{"compound": "LiGaGe-type ZnLiSb", "method": "DFT (r2SCAN)", "highest principal lattice thermal conductivity (LTC) at 300 K from an r2SCAN phonon BTE calculation [W m⁻¹ K⁻¹]": 2.35, "phonon mean-free-path at a normalised accumulated thermal conductivity of 0.5 at 300 K (Peierls–Boltzmann equation, r²SCAN) [nm]": 10.4, "directionally averaged lattice thermal conductivity κl at 300 K for a monoisotopic composition (Peierls–Boltzmann equation, r2SCAN) [W m⁻¹ K⁻¹]": 2.11}
{"compound": "KScO2", "space_group": "R-3m", "method": "DFT (r2SCAN)", "highest principal lattice thermal conductivity (LTC) at 300 K from an r2SCAN phonon BTE calculation [W m⁻¹ K⁻¹]": 11.31, "phonon mean-free-path at a normalised accumulated thermal conductivity of 0.5 at 300 K (Peierls–Boltzmann equation, r²SCAN) [nm]": 15.8, "directionally averaged lattice thermal conductivity κl at 300 K for a monoisotopic composition (Peierls–Boltzmann equation, r2SCAN) [W m⁻¹ K⁻¹]": 10.01}